DFT results

Compound, Method, Remark, Si-Cl bond length in the transition state (breaking bond) [angstrom], "Rigid-slab imaginary frequency at the first-order saddle point, given as a positive number [cm-1]", q_Bader(ads) at the TS [e], ΔE_ZPE‡ for the forward reaction [eV]
reaction cyclo[C(CH2CH3)(SiCl2)CHCHCHCH]* → cyclo[C(CH2CH3)(SiCl)CHCHCHCH]* + Cl* on Si-terminated CoSi2(111), rev-vdW-DF2, -, 2.82, 77, -1.41, 0.00
the reaction cyclo[C(CH2CH3)(SiCl2)CHCHCHCH]* → cyclo[C(CH2CH3)(SiCl)CHCHCHCH]* + Cl* on Ru/Si-terminated CsCl-type RuSi(110), rev-vdW-DF2, -, 2.83, 66, -0.37, -0.02
dissociation of adsorbed SiCl3I into SiCl2I* and Cl* on Si-terminated Mo3Si(110), rev-vdW-DF2, DFT didn't follow the whole path, 2.12, 70, -0.21, -0.02
"*SiCl3N(CH3)2 → *SiCl2N(CH3)2 + *Cl on t-WSi2(112) (tetragonal phase, Si-terminated)", rev-vdW-DF2, -, 2.15, 106, -0.40, -0.03
"reaction SiCl3CH3(a) → SiCl2CH3(a) + Cl(a) on PtSi(011), Si termination, b < a < c axis convention", rev-vdW-DF2, -, 2.26, 125, -0.15, -0.02
dissociation of adsorbed SiCl3CH3 into adsorbed SiCl2CH3 and Cl on Mo(110), rev-vdW-DF2, the saddle is mainly another motion than the bond's breaking, 2.12, 80, -0.31, -0.03
the reaction SiCl2CH3* → SiClCH3* + Cl* on Si-terminated hexagonal MoSi2(10-11), rev-vdW-DF2, -, 2.35, 22, -0.39, -0.03
dissociation of adsorbed SiCl4 into adsorbed SiCl3 and Cl on Rh(211), rev-vdW-DF2, the saddle is mainly another motion than the bond's breaking; further bonds break past the saddle, 2.09, 78, -0.01, -0.01
SiCl2F2* dissociation to SiClF2* + Cl* on the NiSi(111) surface exposing both Ni and Si, rev-vdW-DF2, -, 2.13, 101, -0.23, -0.03
dissociation of adsorbed SiH2Cl into SiH2* and Cl* on Si-terminated Mo5Si3(110), rev-vdW-DF2, -, 2.54, 49, -0.47, -0.03
dissociation of adsorbed SiHCl into adsorbed SiH and Cl on W(110), rev-vdW-DF2, -, 2.50, 106, -0.67, -0.01
the reaction SiClCH3* → SiCH3* + Cl* on Cu(111), rev-vdW-DF2, -, 2.73, 111, -0.05, -0.01
the reaction SiCl3* → SiCl2* + Cl* on Ru(0001), rev-vdW-DF2, -, 2.55, 112, -0.20, -0.02
SiClCH3* decomposition to SiCH3* + Cl* on the Si termination of C49-TiSi2(021) in the a < c < b cell setting, rev-vdW-DF2, -, 2.44, 69, -0.34, -0.02
the reaction SiH2Cl* → SiH2* + Cl* on Si-terminated NiSi2(111), rev-vdW-DF2, -, 2.27, 77, -0.07, -0.02
the reaction SiClF* → SiF* + Cl* on Ni-terminated δ-Ni2Si(100) (axes b < a < c), rev-vdW-DF2, -, 2.84, 56, -0.05, -0.02
SiHCl2* dissociation to SiHCl* + Cl* on the CoSi(100) surface exposing both Co and Si, rev-vdW-DF2, -, 2.82, 51, -0.34, -0.02
the reaction SiClF2* → SiF2* + Cl* on Si-terminated TaSi2(10-12), rev-vdW-DF2, -, 2.52, 84, -0.67, -0.02
cyclo[C(CH2CH3)(SiCl2)CHCHCHCH]* → cyclo[C(CH2CH3)(SiCl)CHCHCHCH]* + Cl* on Si-terminated IrSi(011) (b < a < c), rev-vdW-DF2, -, 2.89, 53, -1.15, -0.03
the reaction SiH2Cl* → SiH2* + Cl* on Si-terminated MnP-type RhSi(011) (axes b < a < c), rev-vdW-DF2, -, 2.59, 81, -0.09, -0.01
the reaction cyclo[CH(SiCl2)CHCHCHCH]* → cyclo[CH(SiCl)CHCHCHCH]* + Cl* on Si-terminated NbSi2(10-12), rev-vdW-DF2, -, 2.71, 129, -1.82, -0.02
dissociation of adsorbed SiCl2(CH3)2 into adsorbed SiCl(CH3)2 and Cl on Ir(111), rev-vdW-DF2, -, 2.18, 109, 0.08, 0.00
reaction SiCl2N(CH3)2* → SiClN(CH3)2* + Cl* on Si-terminated ZrSi2(021) (axes c < a < b), rev-vdW-DF2, "the barrier may be too low, as DFT didn't follow the whole path", 2.61, 83, -0.91, -0.01
the reaction SiCl* → Cl* + Si* on Sc/Si-terminated ScSi(010) (axes c < a < b), rev-vdW-DF2, -, 3.17, 63, -1.33, 0.00
dissociation of SiCl3CH3* into SiCl2CH3* and Cl* on the Si-terminated HfSi(210) surface (lattice parameters b < c < a), rev-vdW-DF2, -, 2.12, 64, -0.16, -0.02
dissociation of SiClN(CH3)2* into SiN(CH3)2* and Cl* on the Si-terminated TiSi(210) surface (lattice parameters b < c < a), rev-vdW-DF2, -, 2.76, 98, -0.72, -0.03